{"compound": "Pt3S2Se4", "space_group": "C2/m", "system": "sheet, 1 layer", "method": "PBE0", "E_vac − E_VBM [eV]": 6.70}
{"compound": "ordered PbZr0.6Ti0.4O3", "space_group": "Cm, no. 8", "system": "Bi-for-Pb substitution (Bi(Pb)) (site 3 of 5), 1 out of 5", "method": "GGA-PBEsol", "a-axis lattice constant [angstrom]": 17.70, "lattice constant b [angstrom]": 5.710, "lattice constant c [angstrom]": 7.070, "average distance from the dopant site to its 3 nearest neighbors [angstrom]": 2.332, "volume change per atom [%]": 0.361}
{"compound": "ordered SnS1.75Se0.25", "space_group": "R3m, no. 160", "system": "neutral S vacancy (V(S)) (site 3 of 3), supercell size: 24 atoms, reference: pure elements", "method": "PET-OMAD-S (machine-learned potential)", "defect formation enthalpy ΔH_f [eV]": 1.63}
{"compound": "ordered MoSe0.5S1.5", "system": "In-for-Mo substitution (In(Mo)) (next to 4 S and 2 Se) in a sheet, dopant: In, 25%", "method": "GGA-PBEsol", "work function [eV]": 5.46}
{"compound": "YSc2InN4", "space_group": "R3m, no. 160", "system": "neutral Y vacancy (V(Y)), 32-atom supercell", "method": "GGA-PBE", "remark": "doubtful", "total spin magnetic moment of the cell [μB]": 0.468, "largest on-site spin moment [μB]": 0.187}
{"compound": "ordered Al0.25In0.75As0.25Sb0.75", "space_group": "R3m, no. 160", "method": "PET-OMAD-S+D3(BJ) (machine-learned potential)", "V/N [Å³/atom]": 30.4}
{"compound": "fcc titanium", "system": "(111) surface, 9.5 Å slab", "observed": "Ti (P63/mmc): work function = 4.33 eV (approximate)", "method": "vdW-DF-cx", "work function [eV]": 4.63}
{"compound": "silver orthothioarsenite (Ag3AsS3)", "space_group": "R3c, no. 161", "system": "neutral S vacancy (V(S)), 28-atom supercell", "method": "GGA-PBEsol", "mean radial displacement of the defect's first coordination shell (positive outward) [angstrom]": -0.481, "max. displacement of host atoms [angstrom]": 1.364}
{"compound": "tetragonal rutile tin(IV) oxide", "system": "(100) surface, 9.5 Å slab", "observed": "SnO2 (P42/mnm): ionisation energy = 8.6 eV", "method": "HSE", "E_vac − E_VBM [eV]": 9.20}
{"compound": "ZnBi", "space_group": "Pbca", "system": "(010) surface, 7.9 Å film", "method": "DFT-LDA", "E_vac − E_VBM [eV]": 4.57}
{"compound": "SrRh2Ge2", "space_group": "I4/mmm, no. 139", "system": "(101) surface, 7.9 Å slab", "method": "GGA-PBE", "DOS within ~0.2 eV of E_F [states/eV per atom]": 0.689}
{"compound": "SbVSe4", "space_group": "Imma, no. 74", "system": "(110) surface, 5.2 Å slab", "method": "GGA-PBEsol", "remark": "doubtful", "DOS within ~0.2 eV of E_F [states/eV per atom]": 0.450}
{"compound": "lithium metaniobate (LiNbO3)", "system": "(10-11)-oriented film, thickness t ≈ 9 Å", "method": "DFT-LDA", "CBM depth below vacuum [eV]": 4.09}
{"compound": "SrLi4CTe", "space_group": "R3m, no. 160", "system": "(11-20) surface, 10.6 Å slab", "method": "GGA-PBE", "remark": "doubtful: the cells may differ in a second way, such as a distortion that only some of them made, so their differences needn't come from the stated change", "surface energy [J/m2]": 0.23}
{"compound": "SnSi2CGe2", "space_group": "P3m1, no. 156", "system": "B-for-Si substitution (B(Si)) (next to 1 C), ε_biaxial = -2%, strain plane (0001) in the ordered-cell basis, B doping level 5.56%", "method": "GGA-PBEsol", "a-axis lattice constant [angstrom]": 3.716, "lattice constant c [angstrom]": 9.365, "average distance from the dopant site to its nearest neighbor [angstrom]": 1.625, "volume change per atom [%]": -0.358}
{"compound": "GeSi2N4", "space_group": "I-42d, no. 122", "system": "C-for-N substitution (C(N)), 1 out of 16", "method": "HSE06@PBE", "computed energy of the lowest unoccupied state relative to the highest occupied state [eV]": 2.255, "total spin magnetic moment of the cell [μB]": 1, "largest on-site spin moment [μB]": 0.227}